Calculated properties

r²SCAN run on HfNb2Ge (Cmcm) finished: states at the Fermi level per eV per atom of its element (Hf 5d) = 0.57, states at the Fermi level per eV per atom of its element (Nb 4d) = 0.61, states at the Fermi level per eV per atom of its element (Ge 4s) = 0.009, states at the Fermi level per eV per atom of its element (Ge 4p) = 0.12
HSE run on C6H16Cl2GeP2 (C2/c) finished: calculated band gap = 4.7 eV
r2SCAN+rVV10 run on Tl2HgNpI6 (R3) finished: hole mass (in the ab plane) = 1.6 m_e, hole mass (along c) = 1.7 m_e
r2SCAN+rVV10 run on CoPd2Te6 (P-31m) finished: nearest neighbours (Co–Te) = 2.55 Å, nearest neighbours (Pd–Te) = 2.70 Å